{"formula": "low-density amorphous InGaZnO₄ (4.75 g/cm³)", "case": "Ga atom (neighbours O at 1.85, 1.88 and 1.90 Å; H at 1.53 Å; nearest metal Ga at 2.97 Å; 1.53 Å from the defect) at interstitial H (charge -1; as H on metal; nearest metals Ga at 1.5 Å, In at 3.0 Å, Ga at 3.2 Å, Ga at 3.4 Å and Ga at 3.5 Å)", "xc": "LAK ΔSCF on r2SCAN geometries", "remark": "not checked against measurements; a learned potential made the glass; usually not the lowest form at this charge; without the cell's charged background, about 0.2 eV higher per unit of positive charge", "E_B(Ga 2p) − ⟨E_B(Ga 2p, defect-free film)⟩ [eV]": -0.36}
{"formula": "NiAl", "sg": "Pm-3m", "case": "in tension along [211], other stresses relaxed", "xc": "GGA-PBEsol", "true tensile stress at 15% strain [GPa]": 14.9, "true tensile stress at 17.5% strain [GPa]": 15.9, "true tensile stress at 20% strain [GPa]": 16.3, "true tensile stress at 22.5% strain [GPa]": 15.9}
{"formula": "Sb on Se's site in free-standing monolayer 2H-WSe2", "xc": "dielectric-dependent range-separated hybrid r2SCAN", "q at E_F = E_VBM + E_g/2 [e]": -1, "q_max (stable charge states) [e]": 1, "most negative stable charge state [e]": -1}
{"formula": "a free-standing (10-10) film of 6 cation layers cut from wurtzite (P63mc) ZnO", "case": "2×1 cell, with 2 NH3 taken up on each face per 34 Å² cell", "xc": "r2SCAN+rVV10", "remark": "not checked against measurements", "effective coordination number (ECN) in cation layer 1 from the surface, top and bottom averaged": 3.9, "effective coordination number (ECN) in cation layer 2 from the surface, top and bottom averaged": 4.0, "effective coordination number (ECN) in cation layer 3 from the surface, top and bottom averaged": 4.0}
{"formula": "bare Ru(0001) surface", "case": "reaction [C2H5O]* + MoO2Cl2 → Cl* + [C2H5O]MoO2Cl* at a full inhibitor layer of ethanol (bound by EtOH → C2H5O* + ½ H2; 5.7 per nm²), less one molecule per cell,, 1.57 nm² slab cell, gas phase at 10 Pa", "xc": "transition-state theory on r2SCAN+rVV10", "remark": "not checked against measurements; the adsorbed precursor is ionized, so this holds only at about one per cell; the product can fall back, so it assumes a further step that takes 1 s; with estimated vibrations", "log10 of the site-normalized net reaction rate in s⁻¹ at 250 °C, with competing channels neglected": 4.2, "log10 of the site-normalized net reaction rate in s⁻¹ at 400 °C, with competing channels neglected": 4.1, "log10 of the site-normalized net reaction rate in s⁻¹ at 550 °C, with competing channels neglected": 1.6}
{"formula": "gaseous Al(iPr)Cl2", "case": "name: dichloro(isopropyl)aluminium", "xc": "ωB97M-V//ωB97X-D3(BJ)", "cation relaxation energy (E_relaxed − E_neutral geometry) [eV]": -0.94}
{"formula": "α-quartz SiO₂", "sg": "P3₂21", "case": "As_Si-C_O associate, charge 0, spin 1/2, about C1 symmetry, nucleus: As with 2 O at 1.79 to 1.80 Å and 1 C at 1.89 Å, part of the defect, 1.89 Å from the atom with the most spin", "xc": "PBEsol on HSE06 geometries", "remark": "the isotropic part lacks core polarization; in a test radical the isotropic part was over 25% off the all-electron value", "Fermi contact hyperfine constant of ⁷⁵As [MHz]": -14.0, "⁷⁵As anisotropic hyperfine constant b (A∥ = a + 2b) [MHz]": -15.0}
{"formula": "AlRu", "sg": "Pm-3m", "case": "(110)[001] shear loading, all other σ_ij = 0", "xc": "r²SCAN", "remark": "run without spin, though a magnetic state lies lower at the highest stress; past the first instability in r2SCAN", "shortest Ru–Al bond length at peak stress among bonds present in the unstrained crystal [angstrom]": 2.44, "length of the longest original Ru–Al bond at the stress maximum [angstrom]": 3.00, "minimum Ru–Ru distance at maximum stress among atoms that are neighbors in the unstrained crystal [angstrom]": 2.96, "largest separation of initially neighboring ruthenium atoms at the highest stress reached [angstrom]": 3.09, "minimum Al–Al distance at maximum stress among atoms that are neighbors in the unstrained crystal [angstrom]": 2.96, "largest separation of initially neighboring aluminum atoms at the highest stress reached [angstrom]": 3.09}